{"formula": "O in the asymmetric 52.2° Σ75 GB with boundary planes (3 -4 0) and (2 -11 10) in CsCl-structure NiAl", "case": "lowest arrangement found, 1.63 solute atoms per nm²", "xc": "RPBE", "remark": "not checked against measurements; the solute changed the boundary's structure; counted from an added atom in the bulk, though it's lower there on a host's site; a lower structure may exist; may depend on the cell's size", "segregation energy from an interstitial site in bulk NiAl (negative if bound) (mean per solute atom) [eV]": -2.45}